mBJ gives HfVO4 (P-4m2) a hole mass (harmonic mean over directions) of 2.680 m_e and a largest spin moment on one atom of 0.869 μB. r2SCAN+D3(BJ) predicts that ordered In0.5Ga0.5S (P6_3mc) (+1.5% biaxial strain in the (0001) plane) has a mean electron effective mass of 0.19 m_e. PBE0@PBE gives CdPtF6 (R-3m) a calculated smallest direct gap of 5.514 eV. DFT-PBEsol predicts that RuCu (Pm-3m) has a volume of 12.5 Å³/atom. DFT-PBE predicts that ZrSnTe4 (P3m1) (+1.6% biaxial strain in the (0001) plane) has a density of states within about 0.2 eV of the Fermi level of 0.373 states/eV per atom. DFT-PBEsol predicts that ordered Sn0.25Ge0.75 (P-3m1) (+4.5% biaxial strain in the (0001) plane) has a lowest optical phonon at the zone centre (negative if imaginary) of 36.10 cm⁻¹. DFT-PBE predicts that LiAsSe2 (P4/mmm) (remark: doubtful: it includes the strain energy of another functional's geometry) has an energy relative to the C2/m structure of 78.61 meV/atom. DFT-PBE gives LiCa2Tl (Fm-3m) a density of states within about 0.2 eV of the Fermi level of 0.519 states/eV per atom and a mean Fermi velocity of 3.510 10⁵ m/s. PET-OMat-S (machine-learned potential) gives PdAu3In (P3m1) (remark: without LO-TO splitting) a highest zone-center phonon frequency of 158 cm-1. WC predicts that TiNbAlC (P-6m2) has a density of states within about 0.2 eV of the Fermi level of 0.343 states/eV per atom. DFT-HSE06 predicts that BaSrZr2O6 (Amm2) (+1.2% uniaxial strain along [001]) has a calculated band gap of 4.80 eV. DFT-PBE predicts that RuCoPtSi6 (Imm2) has a formation energy of -0.41 eV/atom. EAM (force field) gives Co2PtPdNi4 (Pmmm) a lowest optical phonon at the zone centre (negative if imaginary) of 101.1 cm⁻¹. DFT (LDA) predicts that AlB2N2P (Cm) has a volume of 12.9 Å³/atom. DFT-PBEsol predicts that cubic LaOF (F-43m) (remark: doubtful: it includes the strain energy of another functional's geometry) has an energy relative to the R-3m structure of 50.67 meV/atom. HSE06@PBE predicts that an isolated sheet of Hf2ZrS6 (-1% biaxial strain in its plane) has an electron affinity of 4.85 eV.